- KEuHfWO6 [F-43m]: LAK (remark: doubtful: it includes the strain energy of another functional's geometry) ΔEf -3.01 eV atom⁻¹
- Sr2HfSnO6 [P4/mmm], started as P4mm: r2SCAN (remark: doubtful: it includes the strain energy of another functional's geometry) ΔEf -3.04 eV atom⁻¹
- MnCoSi [P63/mmc]: LDA ΔEf -0.42 eV atom⁻¹
- wurtzite boron arsenide [P63mc]: r2SCAN ΔEf -0.10 eV atom⁻¹